Calculated properties

Ca2 Ir3 Sn1 (space group R-3m, no. 166); MACE-MPA-0 (machine-learned potential); K0: 131 GPa
Cr2 Ga1 O6 V1 (space group R3, no. 146); CHGNet 0.3.0 (machine-learned potential) (remark: not the ground state); K0: 156 GPa
ordered Hg0.75Zn0.25Se0.5Te0.5 (space group R3m, no. 160); PBEsol; K0: 48 GPa
In1 Ni3 Sn2 (space group P6/mmm, no. 191); MACE-MPA-0 (machine-learned potential); K0: 103 GPa
ZnTiO3 (space group Pnma); MACE-MPA-0+D3(BJ) (machine-learned potential); K0: 195 GPa
F9 Fe1 Ti2 (space group P-3m1, no. 164); PBEsol; K0: 100 GPa
Rh1 Sn2 (space group Fm-3m, no. 225); LDA; K0: 122 GPa
Al3 Co2 Pt1 (space group P4/mmm, no. 123); LDA; K0: 206 GPa
Ga1 Mg1 Ni1 (space group I4mm, no. 107), lattice parameters set to MgPdGa values; PET-OMat-S (machine-learned potential); K0: 46 GPa
Hf1 Sb1 V1 (space group I4/mmm, no. 139); HSE06; K0: 141 GPa
Co5 Pt2 (space group C2/m, no. 12); EAM (force field); K0: 200 GPa
Cr1 Fe2 Rh1 (space group I-4m2, no. 119); MACE-MPA-0 (machine-learned potential); K0: 152 GPa